Q: What does GGA-PBE give for rhombohedral Ge2Si3Sn3 (R3m, rhombohedral)?
A: The DOS at the Fermi level is 0.037 states/eV per atom.

Task: estimate the PW91+U result for CdCu3O4 (Pm) (at 5 GPa).
Answer: DOS at the Fermi level 0.505 states/eV per atom